* Si(100)-(2×1), with one H on each dimer atom, reaction Si-H* + SiH3(NiPr2) → Si-SiH3* + HNiPr2 (ligand exchange on a hydrogen-ended surface), 1.18 nm² cell: ωB97M-V//r2SCAN+rVV10 (remark: not checked against measurements) activation energy with respect to the adsorbed reactant 1.13 eV, apparent activation energy (TS relative to the separated reactants) 0.58 eV, reverse barrier from the adsorbed products 0.90 eV, E_a,overall incl. desorption (largest energy increase from any state to a later one) 1.13 eV
* silylated alpha-cristobalite SiO₂ (101) surface, 2.4 O-SiMe3 and 2.4 OH per square nanometer, etch step (*O)Si(CH3)3 + HF(g) + HF(g) → *OH + HF(g) + SiF(CH3)3(g) (HF breaking the last Si-O back bond, with a second HF as the proton's relay), 1.63 nm² supercell: ωB97M-V//r2SCAN+rVV10 (remark: r2SCAN+rVV10 missed its lab check on barriers; a higher saddle may lie on the way) reaction barrier with respect to the adsorbed reactant 1.51 eV, energy of the transition state relative to the isolated reactants 0.29 eV, reverse barrier from the adsorbed products 1.41 eV
* Si₀.₅Ge₀.₅(100)-(2×1) with its dimer atoms each bearing one Cl, etch step Cl(g) → Cl (on its neighbour Si), with the surface's Ge-Si parted (the first reaction of Cl• near the Ge-Si dimer bond of (*Si)2(*SiCl)GeCl), initial Si site coordination: 1 Cl at 2.04 Å + 3 Ge at 2.38/2.39/2.46 Å, A_cell = 1.22 nm²: r2SCAN+rVV10 (remark: this method missed its lab check on barriers; another bond may react more easily; no saddle was found; one random arrangement of the alloy; semilocal DFT tends to lower or remove radicals' barriers; the barrier from the intact adsorbed state is unknown) energy barrier from the start of the reaction path 0.00 eV